Computed values

crystal  symmetry  case  theory  remark  result
SrAl2O4  P21  -  DFT-r2SCAN  -  m*_DOS,e 0.44 mₑ; DOS effective mass md* for holes 5.71 mₑ; minimum CB to CB+1 separation ΔE_min around the CBM 1.91 eV; electron effective mass in the lightest direction 0.43 mₑ; m*e along the heaviest axis 0.46 mₑ; energy separation between the CBM and the opposite-spin conduction band edge 0.00 eV
Co4 Fe3 Ge2  P3̄m1  -  DFT-r2SCAN  -  shear modulus μ 93 GPa; modulus of elasticity in tension 239 GPa
Ba1 Fe2 O5 Y1(012) surface  Pmma  -  DFT-r2SCAN  may be polar  specific surface energy 0.94 J m-2
Zr3TiO8  I-42m  Ga on Zr's site  the study of a defect (r2SCAN, along one configuration coordinate)  -  full width at half maximum of the defect emission at 300 K 0.65 eV; total Huang-Rhys (HR) factor of the defect centre 25.2
Al1 Bi1 Cd1 Te1  Pmn2₁  -  r2SCAN+rVV10  -  calculated band gap 0.55 eV
In1 Ni2 Sc2(201) surface  P4/mbm  nonmagnetic calculation  DFT-r2SCAN  -  work function φ 3.80 eV
orthorhombic palladium disulfide  -  scheme: MBD-FI, parts: layers  HSE06+MBD-FI (on r2SCAN+rVV10's structures)  -  exfoliation energy E_exf from HSE06 with the MBD-FI dispersion correction 24.1 meV/Å²
Al1 Sc2(101̄3) surface  P6₃/mmc  -  DFT-r2SCAN  -  specific surface energy 1.49 J m-2